PBEsol on HSE06 geometries run on monoclinic HfO2 (space group P21/c), C on O's site next to S on O's site, charge +1, spin 1/2, on the O site with 3 Hf at a mean 2.08 Å and the O site with 3 Hf at a mean 2.08 Å, about C1 symmetry, nucleus: Hf with 6 O at 2.03 to 2.27 Å, 1 C at 2.25 Å and 1 S at 3.22 Å, 2.25 Å from the atom with the most spin (remark: the isotropic part lacks core polarization) finished: isotropic ¹⁷⁷Hf hyperfine coupling a = 23.7 MHz, axial ¹⁷⁷Hf hyperfine coupling b (A∥ = a + 2b) = 3.34 MHz